Formula; Case; Functional; Remark; Initial-state In 1s binding energy relative to the average for indium in the defect-free film [eV]; ΔE_B(In 1s, initial state) with respect to the same site in the defect-free cell [eV]
glassy InGaZnO4; "In atom (bonded to 4 O; to 5 O without the defect; 2.46 Å from the defect) at an O vacancy (charge +2; the missing O was bonded to 2 In and 1 Ga; nearest metals Ga at 2.1 Å, In at 2.5 Å, In at 2.5 Å, Ga at 2.6 Å and Ga at 3.3 Å)"; r²SCAN; "not checked against measurements; a learned potential made the glass; without the cell's charged background, about 0.2 eV higher per unit of positive charge; with the core hole its sign may differ"; 0.56; 0.36